Formula	Space group	Case	Method	Remark	Density of states within about 0.4 eV of the Fermi level [states/eV per atom]
trigonal W₃MoMn₈	P3m1, No. 156	neutral tungsten-on-manganese antisite defect (W_{Mn}) (site 4 of 4), 36-atom cell	BEEF-vdW	-	1.263
hexagonal Ta₂WVS₈	P6̄m2, No. 187	-	r2SCAN+D3(BJ)	doubtful	0.329
monoclinic Ba₂CaPt₇Al₂	C2/m, No. 12	-	HSE06	-	0.289
Ca4Ir	Pm-3m	Au substituting for Ir, 1 in 8	vdW-DF2	-	0.687